First-principles data

| Formula | Space group | Theory | Remark | Energy of mixing from Si and Ge in the Fd-3m structure [meV/atom] |
|---|---|---|---|---|
| Si3Ge | P-4m2 | GGA-PBEsol | doubtful | 14.03 |